formula; case; theory; remark; result
polar orthorhombic HfO2 (space group 29) with cation-site Mg at 3.12% and compensating O vacancies on 1.56% of the O sublattice; biaxially strained (0%) (001) film, single Hf31MgO63 SQS, coherent polarization reversal by exchange of the polar and nonpolar spacer layers; PBEsol; not checked against measurements; "switching barrier 50.4 meV per formula unit; energy of the reversed state relative to the start, with the dopants left in place 18.2 meV per formula unit; spontaneous polarization (half the charge switched along c) 51.4 μC/cm²"
wurtzite AlN with In on 8.33% of the cation sites; (0001) film at -3% biaxial strain, one quasi-random Al44In4N48 cell, lowest unconstrained path found for polarization reversal in 48 formula units; r2SCAN; not checked against measurements; switching barrier 99.3 meV per formula unit